DFT results

formula  symmetry  case  method  remark  result
an N dangling bond (backed by two Si) near the interface of Si3N4 on the polar faces of GaN  -  2.4 Å into the amorphous Si3N4 from interface 2, the N face, (000-1), of GaN against Si3N4, total charge 0, reaction: N-H + H′2 → N-H′ + HH′  r2SCAN  one path at one site in one model; an end point may not be fully relaxed; the path dips below its start; not checked against measurements  reaction energy, ΔE 0.00 eV
W (110), bare  -  reaction WCl5 → WCl4* + Cl* at a full inhibitor layer of butanethiol (bound by BuSH → C4H9* + S* + ½ H2; 2.7 per nm²), 1.48 nm² cell  r2SCAN+rVV10  not checked against measurements; the inhibitors move aside, over an unknown barrier; the top may be a constrained point on the way into the layer  ΔETS (vs. separated reactants) -1.33 eV
CH3Cl surface species on a NbSi2(10-12) slab with silicon termination  -  -  optB88-vdW//rev-vdW-DF2  the same calculation in rev-vdW-DF2 missed its lab check  surface binding energy of the adsorbate, Eb (negative if bound) -0.44 eV; E_form (ref. CH4(g), HCl(g), H2(g)) 0.39 eV
(100) LiF  -  reaction Li(CO)2* + F* → Li vacancy + LiF(CO)2(g) at a top Li atom (originally bonded to 5 F), 1.18 nm² cell  HSE06-D3(BJ)//r2SCAN+rVV10  not checked against measurements; a state may be metastable  energy cost of releasing the etch product from the surface into the gas phase 2.19 eV
a free-standing (112) film of 5 cation layers cut from tetragonal (P42/nmc) Hf0.5Zr0.5O2  -  indexed on a 3.6 × 3.6 × 5.2 Å cell, Hf and Zr in alternate planes, bare  PBEsol on r2SCAN+rVV10 geometries  not checked against measurements; the film left that phase as it relaxed, and what it became depends on the search  slab energy in excess of the bulk crystal divided by the total area of both surfaces 1.544 J/m2; ΔE vs. bulk monoclinic (P21/c) 813.2 meV per cation; absolute value of the vacuum-level discontinuity across the film 0.00 eV
amorphous indium zinc oxide with an atomic In:Zn ratio of 1:3  -  Zn atom (bonded to 4 O; 3.88 Å from the defect) at an O vacancy (charge +2; the missing O was bonded to 3 In and 1 Zn; nearest metals In at 2.0 Å, In at 2.2 Å, In at 2.6 Å, Zn at 2.8 Å and Zn at 2.9 Å)  r2SCAN  such values missed their lab check; a learned potential made the glass; includes a lasting rearrangement of the glass; the sign means little, as η is near 1  ⁶⁷Zn quadrupole coupling C_Q (eQV_zz/h) 10.7 MHz; quadrupolar asymmetry parameter ηQ 0.93
In-Ga-Zn oxide (amorphous, 2:1:2 metal atomic ratio)  -  O atom (bonded to 1 In, 1 Ga and 2 Zn; 3.05 Å from the defect) at an O vacancy (charge 0; the missing O was bonded to 1 In, 1 Ga and 1 Zn; nearest metals Ga at 1.6 Å, Zn at 1.6 Å, In at 2.0 Å, In at 3.5 Å and Ga at 3.6 Å)  HSE06 on r2SCAN geometries  such values missed their lab check; a learned potential made the glass  NQCC C_Q for ¹⁷O 2.86 MHz
HfRuSi  Ima2  r2SCAN structure, axes c < a < b  HSE06 + Boltzmann transport with a constant mean free path  not checked against measurements  Δρ⊥/ρ0 (orbital, averaged over three axes, Bλ = 100 T·nm) 1.7 %; Δρ⊥/ρ0 (orbital, averaged over three axes, Bλ = 1000 T·nm) 31 %; longitudinal orbital magnetoresistance Δρ/ρ at Bℓ = 100 T nm, averaged over three axes 0.51 %; longitudinal orbital magnetoresistance Δρ/ρ at Bℓ = 1000 T nm, averaged over three axes 8.4 %
near-interface O vacancy in a-Al2O3/β-Ga2O3(-201)  -  1.1 Å into the β-Ga2O3 from interface 1, total charge 0, reaction: the O vacancy + H2 → 2 H on its cations  r2SCAN  one path at one site in one model; only H's modes are counted; not checked against measurements  change in forward barrier height due to zero-point energy, for hydrogen -0.082 eV; zero-point energy of the transition state minus that of the reactant state, with deuterium -0.058 eV; change in reverse barrier height due to zero-point energy, H case 0.026 eV; ZPE(transition state) − ZPE(final state) for deuterium 0.019 eV; zero-point energy of the products minus that of the reactants, with hydrogen -0.109 eV; zero-point vibrational energy (ZPVE) correction to the energy of reaction, deuterium case -0.077 eV
W substituting for B in free-standing single-layer h-BN  -  -  r2SCAN+rVV10 + SOC  the conduction band edge is a weakly bound state; such values missed their lab check  (+2/+1) charge transition level below the CBM 6.72 eV; (+1/0) charge transition level below the CBM 4.24 eV; (0/-1) charge transition level below the CBM 0.62 eV
monoclinic ZrO2  P21/c  vacancy of Zr, charge -1, spin 1/2, about C1 symmetry, nucleus: Zr with 7 O at 1.92 to 2.75 Å, 2.75 Å from the atom with the most spin  HSE06  the state is in doubt; the isotropic part lacks core polarization  ⁹¹Zr anisotropic hyperfine coupling constant b (A∥ = a + 2b) 0.09 MHz
Hf(NEtMe)4 adsorbed on α-quartz SiO2(0001) with 9.7 geminal silanols per nm²  -  coverage 0.70 per nm², intact  RPBE-D3//r2SCAN+rVV10  the same calculation in r2SCAN+rVV10 missed its lab check; at best metastable, as a reacted form is lower in r2SCAN+rVV10  adsorption energy, negative when adsorption is favourable -0.72 eV
NbOI2-structured monolayer NbOCl2  -  relaxed from a polar start  r2SCAN+rVV10  not checked against measurements  minimum Nb–O distance for 6-fold coordinated Nb 1.82 Å; maximum Nb–O bond length for Nb with coordination number 6 2.05 Å; minimum Nb–Cl distance for 6-fold coordinated Nb 2.44 Å; maximum Nb–Cl bond length for Nb with coordination number 6 2.53 Å
the reaction SiHF2* → SiF2* + H* on Ni-terminated δ-Ni2Si(100) (axes b < a < c)  -  -  rev-vdW-DF2  not checked against measurements  reaction energy with each species adsorbed separately 0.31 eV
La-doped polar orthorhombic (Pca2_1) Hf0.5Zr0.5O2 with La on 6.25% of cation sites, compensating vacancies on 1.56% and uncompensated vacancies on 3.12% of the O sites  -  stress-free, one quasi-random Hf15Zr15La2O61 cell  r2SCAN+rVV10  -  average dynamical charge of La, Born (transverse) 3.98 e; average dynamical charge of Hf, Born (transverse) 5.32 e; average dynamical charge of Zr, Born (transverse) 5.07 e; average dynamical charge of O, Born (transverse) -2.69 e
NiSi2  Fm-3m  Ti_{Ni} defect  r2SCAN  not checked against measurements; the real crystal may never be dilute in its defects  formation energy relative to the most stable Ti site in the extreme Ni-rich limit, where a native defect has zero formation energy 1.70 eV; formation energy relative to the most stable Ti site in the extreme Si-rich limit, where a native defect has zero formation energy 0.00 eV; E_f − E_f,min for Ti sites at mid-range chemical potentials 0.67 eV